Calculated properties

In$_{4}$CN$_{2}$O (#121) | DFT-r2SCAN | density ρ: 6.683 g/cc | mean nearest-neighbour (NN) spacing: 2.169 Å | cell parameter a: 5.002 Å | c-axis lattice parameter: 10.24 Å | mean In-site bond distance (CN = 4): 2.183 Å
MoLaN$_{3}$ (#11) | DFT-HSE06 | density ρ: 5.505 g/cc | mean nearest-neighbour (NN) spacing: 1.969 Å | cell parameter a: 5.787 Å | unit-cell edge length b: 3.877 Å | c-axis lattice parameter: 7.868 Å | conventional unit cell angle β: 108.9 °
HfCuAs$_{2}$ (#166) | DFT-r2SCAN | density ρ: 8.686 g/cc | mean nearest-neighbour (NN) spacing: 2.636 Å | cell parameter a: 3.819 Å | c-axis lattice parameter: 17.80 Å | mean Cu-site bond distance (CN = 6): 2.613 Å
CuPt$_{3}$Mo$_{4}$ (#35) | DFT-r2SCAN | density ρ: 14.50 g/cc | mean nearest-neighbour (NN) spacing: 2.692 Å | cell parameter a: 5.407 Å | unit-cell edge length b: 8.909 Å | c-axis lattice parameter: 4.911 Å | mean Cu-site bond distance (CN = 12): 2.750 Å
ordered Hf$_{0.5}$Zr$_{0.5}$RuP (#115) | DFT-r2SCAN | density ρ: 8.422 g/cc | mean nearest-neighbour (NN) spacing: 2.574 Å | cell parameter a: 4.206 Å | c-axis lattice parameter: 5.950 Å | mean P-site bond distance (CN = 4): 2.576 Å
VCdCu$_{2}$S$_{2}$Se$_{2}$ (#42) | DFT-r2SCAN | density ρ: 5.025 g/cc | mean nearest-neighbour (NN) spacing: 2.327 Å | cell parameter a: 7.934 Å | unit-cell edge length b: 7.962 Å | c-axis lattice parameter: 10.72 Å | mean V-site bond distance (CN = 4): 2.312 Å
Pt$_{5}$Pr (#191) | DFT-PBEsol | density ρ: 17.21 g/cc | mean nearest-neighbour (NN) spacing: 2.738 Å | cell parameter a: 5.333 Å | c-axis lattice parameter: 4.371 Å | mean Pr-site bond distance (CN = 18): 3.325 Å [measured: a = 5.35, c = 4.39 Å (CaCu5 type, approximate value)]
Pt2Pd2Te6SeS (Cm) | r2SCAN+D3(BJ) | density ρ: 8.919 g/cc | mean nearest-neighbour (NN) spacing: 2.632 Å | cell parameter a: 21.37 Å | unit-cell edge length b: 3.963 Å | c-axis lattice parameter: 6.869 Å | conventional unit cell angle β: 108.7 °
IrNbHfTi (#216) | DFT-r2SCAN | density ρ: 12.62 g/cc | mean nearest-neighbour (NN) spacing: 2.796 Å | cell parameter a: 6.457 Å | mean Hf-site bond distance (CN = 8): 2.796 Å
LaAgCuIn3 (P-6m2) | DFT-r2SCAN | density ρ: 8.009 g/cc | mean nearest-neighbour (NN) spacing: 2.898 Å | cell parameter a: 5.949 Å | c-axis lattice parameter: 4.430 Å | mean In-site bond distance (CN = 8): 2.889 Å
CsVOBrCl3 (P1) | DFT-r2SCAN | density ρ: 3.148 g/cc | mean nearest-neighbour (NN) spacing: 2.271 Å | cell parameter a: 5.429 Å | unit-cell edge length b: 6.294 Å | c-axis lattice parameter: 7.038 Å | mean nearest-neighbour (NN) separation for chlorine: 2.275 Å
CsBiS2 (R3m) | DFT-r2SCAN | density ρ: 5.474 g/cc | mean nearest-neighbour (NN) spacing: 3.016 Å | cell parameter a: 4.174 Å | c-axis lattice parameter: 24.49 Å | mean Cs-site bond distance (CN = 6): 3.494 Å
ordered BaSe$_{0.5}$S$_{0.25}$Te$_{0.25}$ (#47) | DFT-HSE06 | density ρ: 4.815 g/cc | mean nearest-neighbour (NN) spacing: 3.281 Å | cell parameter a: 4.700 Å | unit-cell edge length b: 6.718 Å | c-axis lattice parameter: 9.469 Å | average distance between Se and its 6 nearest neighbours: 3.345 Å
Cu$_{2}$Mg$_{2}$Ba (#139) | DFT-r2SCAN | density ρ: 4.405 g/cc | mean nearest-neighbour (NN) spacing: 2.845 Å | cell parameter a: 4.404 Å | c-axis lattice parameter: 12.17 Å | mean Ba-site bond distance (CN = 16): 3.567 Å
TiCu$_{2}$BaTe$_{3}$Se (#1) | DFT-r2SCAN | density ρ: 5.288 g/cc | mean nearest-neighbour (NN) spacing: 2.634 Å | cell parameter a: 6.713 Å | unit-cell edge length b: 6.737 Å | c-axis lattice parameter: 6.812 Å | mean Te-site bond distance (CN = 3): 2.644 Å
SO$_{2}$ (sulphur dioxide) (#135) | r2SCAN+D3(BJ) | density ρ: 2.545 g/cc | mean nearest-neighbour (NN) spacing: 1.520 Å | cell parameter a: 8.351 Å | c-axis lattice parameter: 4.796 Å | mean S-site bond distance (CN = 3): 1.595 Å [measured: SO2 (phase not stated): density 1.9 g/cm³]
CuAuNa$_{2}$Te$_{2}$ (#187) | DFT-r2SCAN | density ρ: 6.132 g/cc | mean nearest-neighbour (NN) spacing: 2.872 Å | cell parameter a: 4.551 Å | c-axis lattice parameter: 8.480 Å | mean Na-site bond distance (CN = 12): 3.376 Å
AgCsS (#194) | DFT-HSE06 | density ρ: 5.047 g/cc | mean nearest-neighbour (NN) spacing: 2.930 Å | cell parameter a: 4.427 Å | c-axis lattice parameter: 10.58 Å | mean Cs-site bond distance (CN = 12): 3.678 Å
CuCd$_{2}$BaO$_{4}$ (#38) | DFT-r2SCAN | density ρ: 5.963 g/cc | mean nearest-neighbour (NN) spacing: 2.119 Å | cell parameter a: 3.782 Å | unit-cell edge length b: 6.057 Å | c-axis lattice parameter: 11.91 Å | average distance between Cu and its 4 nearest neighbours: 1.987 Å
zincblende beryllium sulfide, ε$_{biax}$ = +2% in the (110) plane | DFT-r2SCAN | density ρ: 2.286 g/cc | mean nearest-neighbour (NN) spacing: 2.119 Å | shortest bond length from S to its first coordination sphere: 2.119 Å | d$_{max}$ from S to its first coordination shell: 2.146 Å | (110) out-of-plane strain: -0.842 % [measured: unstrained BeS (ZnS type, F-43m): density 2.36 g/cm³]
Ga5Si (P-62m) | DFT-r2SCAN | density ρ: 5.994 g/cc | mean nearest-neighbour (NN) spacing: 2.868 Å | cell parameter a: 5.011 Å | c-axis lattice parameter: 4.799 Å | mean Ga-site bond distance (CN = 12): 2.910 Å
ordered Mg$_{0.25}$Cd$_{0.75}$Se$_{0.5}$Te$_{0.5}$ (#38) | DFT-r2SCAN | density ρ: 5.118 g/cc | mean nearest-neighbour (NN) spacing: 2.684 Å | cell parameter a: 4.477 Å | unit-cell edge length b: 8.936 Å | c-axis lattice parameter: 12.56 Å | mean Mg-site bond distance (CN = 4): 2.697 Å
MoSnTe$_{4}$ (#187) | r2SCAN+rVV10 | density ρ: 7.057 g/cc | mean nearest-neighbour (NN) spacing: 2.882 Å | cell parameter a: 3.641 Å | c-axis lattice parameter: 14.86 Å | mean Sn-site bond distance (CN = 6): 3.024 Å
BiPbCsI$_{6}$ (#149) | DFT-r2SCAN | density ρ: 4.443 g/cc | mean nearest-neighbour (NN) spacing: 3.203 Å | cell parameter a: 8.159 Å | c-axis lattice parameter: 8.496 Å | mean I-site bond distance (CN = 2): 3.172 Å
MgGaAlS2Te2 (P1) | DFT-r2SCAN | density ρ: 3.809 g/cc | mean nearest-neighbour (NN) spacing: 2.404 Å | cell parameter a: 5.806 Å | unit-cell edge length b: 5.995 Å | c-axis lattice parameter: 6.744 Å | average distance between S and its 3 nearest neighbours: 2.356 Å
LaRh2P2 (I4/mmm) | DFT-r2SCAN | density ρ: 7.587 g/cc | mean nearest-neighbour (NN) spacing: 2.523 Å | cell parameter a: 3.904 Å | c-axis lattice parameter: 11.68 Å | mean Rh-site bond distance (CN = 4): 2.355 Å
Ge$_{2}$P$_{2}$Te$_{5}$ (#164) | r2SCAN+rVV10 | density ρ: 5.958 g/cc | mean nearest-neighbour (NN) spacing: 2.839 Å | cell parameter a: 4.035 Å | c-axis lattice parameter: 16.70 Å | mean P-site bond distance (CN = 6): 2.833 Å
Ca$_{2}$SbF (#59) | DFT-r2SCAN | density ρ: 3.618 g/cc | mean nearest-neighbour (NN) spacing: 2.761 Å | cell parameter a: 4.230 Å | unit-cell edge length b: 4.491 Å | c-axis lattice parameter: 10.68 Å | mean Sb-site bond distance (CN = 7): 3.175 Å
ZnPtNb (#63) | DFT-PBEsol | density ρ: 12.38 g/cc | mean nearest-neighbour (NN) spacing: 2.619 Å | cell parameter a: 4.230 Å | unit-cell edge length b: 8.470 Å | c-axis lattice parameter: 5.293 Å | mean Pt-site bond distance (CN = 9): 2.688 Å
Al$_{4}$GaPN$_{4}$ (#1) | DFT-r2SCAN | density ρ: 3.618 g/cc | mean nearest-neighbour (NN) spacing: 1.949 Å | cell parameter a: 4.632 Å | unit-cell edge length b: 5.602 Å | c-axis lattice parameter: 5.621 Å | average distance between P and its 4 nearest neighbours: 2.261 Å
SnAl$_{2}$ZnAs$_{4}$ (#121) | DFT-r2SCAN | density ρ: 4.645 g/cc | mean nearest-neighbour (NN) spacing: 2.479 Å | cell parameter a: 5.772 Å | c-axis lattice parameter: 11.54 Å | mean Al-site bond distance (CN = 4): 2.468 Å
Sc$_{5}$YSe$_{3}$S$_{3}$ (#8) | DFT-r2SCAN | density ρ: 4.549 g/cc | mean nearest-neighbour (NN) spacing: 2.629 Å | cell parameter a: 6.452 Å | unit-cell edge length b: 11.18 Å | c-axis lattice parameter: 6.893 Å | conventional unit cell angle β: 108.2 °